Compound, Space group, Theory, Remark, Result
NiScO3, R-3c, SevenNet-0 (machine-learned potential), -, lowest optical phonon at the zone centre (negative if imaginary) -244.2 cm⁻¹
Co6NbTi5, Immm, SevenNet-l3i5 (machine-learned potential), doubtful: it relaxed to a cell whose proportions differ from the given one's by over 8%, lowest optical phonon at the zone centre (negative if imaginary) 47.55 cm⁻¹
Ti3Mo2Cu, P4/mmm, DFT (PBEsol), -, lowest optical phonon at the zone centre (negative if imaginary) 73.10 cm⁻¹
PtPdCaGe2, I-4m2, DFT (PBEsol), -, lowest optical phonon at the zone centre (negative if imaginary) 63.09 cm⁻¹
Au3CuNi2Pt6Rh4, P1, MACE-MPA-0 (machine-learned potential), -, lowest optical phonon at the zone centre (negative if imaginary) 55.64 cm⁻¹
monoclinic carbon tetrabromide, C2/c, rev-vdW-DF2, -, lowest optical phonon at the zone centre (negative if imaginary) 13.58 cm⁻¹
AlRh3Gd2, R-3m, DFT (PBEsol), -, lowest optical phonon at the zone centre (negative if imaginary) 75.65 cm⁻¹
Al6ScBSb8, P3m1, SevenNet-l3i5 (machine-learned potential), -, lowest optical phonon at the zone centre (negative if imaginary) 16.40 cm⁻¹
TiPdNiGa, F-43m, DFT (PBEsol), -, lowest optical phonon at the zone centre (negative if imaginary) 89.38 cm⁻¹
NiZr6Ge2, P-62m, SevenNet-l3i5 (machine-learned potential), -, lowest optical phonon at the zone centre (negative if imaginary) 94.43 cm⁻¹
TaNi7, Fm-3m, SevenNet-0 (machine-learned potential), -, lowest optical phonon at the zone centre (negative if imaginary) 77.92 cm⁻¹
SnHfS3Se, Pm, rev-vdW-DF2, -, lowest optical phonon at the zone centre (negative if imaginary) 45.80 cm⁻¹
Ag2Pd5S, I4mm, PET-OMat-S (machine-learned potential), -, lowest optical phonon at the zone centre (negative if imaginary) 53.64 cm⁻¹
Au2NiSn, R3m, HSE06 hybrid DFT, -, lowest optical phonon at the zone centre (negative if imaginary) 84.79 cm⁻¹
V6C3B, R3, PET-OMAD-S (machine-learned potential), -, lowest optical phonon at the zone centre (negative if imaginary) 211.9 cm⁻¹
Pb2MgSbBi, Cmc2_1, MACE-MPA-0 (machine-learned potential), -, lowest optical phonon at the zone centre (negative if imaginary) 22.37 cm⁻¹
Mn4BeMgSe6, P3m1, SevenNet-0 (machine-learned potential), -, lowest optical phonon at the zone centre (negative if imaginary) 26.86 cm⁻¹
Y2ZnGeN4, I-42m, DFT (PBEsol), -, lowest optical phonon at the zone centre (negative if imaginary) 142.9 cm⁻¹
Fe4Ni3Mn, Pmmm, PET-OMat-S (machine-learned potential), -, lowest optical phonon at the zone centre (negative if imaginary) 151.8 cm⁻¹
In4Ag3CdLa4Mg4, P-43m, HSE06 hybrid DFT, -, lowest optical phonon at the zone centre (negative if imaginary) 29.13 cm⁻¹
InNaSbH, P6_3mc, PET-MAD-S 1.6 (machine-learned potential), -, lowest optical phonon at the zone centre (negative if imaginary) 34.07 cm⁻¹
Zn4Hg2SeTe5, P3m1, Stillinger-Weber (force field), -, lowest optical phonon at the zone centre (negative if imaginary) 24.10 cm⁻¹
PtCo4Mo, F-43m, DFT (PBEsol), -, lowest optical phonon at the zone centre (negative if imaginary) 85.40 cm⁻¹
SnMn7, I4/mmm, DFT (PBEsol), not the ground state; doubtful, lowest optical phonon at the zone centre (negative if imaginary) 141.9 cm⁻¹
AgNi2AlTe4, I-42m, DFT (PBEsol), -, lowest optical phonon at the zone centre (negative if imaginary) 46.40 cm⁻¹
Ni3SnS4, P-43m, vdW-DF-C09, -, lowest optical phonon at the zone centre (negative if imaginary) 71.15 cm⁻¹
MgAu2SiSeTe3, P1, PET-MAD-S 1.6 (machine-learned potential), -, lowest optical phonon at the zone centre (negative if imaginary) 28.99 cm⁻¹
In2Pb3O6, I4/mmm, DFT (PBEsol), -, lowest optical phonon at the zone centre (negative if imaginary) -145.3 cm⁻¹; onset of strong absorption (10 per μm) 2.221 eV; reflectance at 589 nm 28.45 %; refractive index at 589 nm 3.245; extinction coefficient at 589 nm 0.348; refractive index at 193 nm 1.811
HfTa2C, Cmmm, SG4, -, lowest optical phonon at the zone centre (negative if imaginary) 109.7 cm⁻¹
Ag2BaGeSe2Te2, Fmm2, PET-OMAD-S (machine-learned potential), -, lowest optical phonon at the zone centre (negative if imaginary) -41.18 cm⁻¹
Ni2Ba3O6, I4/mmm, MACE-MPA-0 (machine-learned potential), -, lowest optical phonon at the zone centre (negative if imaginary) 65.90 cm⁻¹
Ga5AsSe4, Immm, MACE-MPA-0 (machine-learned potential), -, lowest optical phonon at the zone centre (negative if imaginary) 52.52 cm⁻¹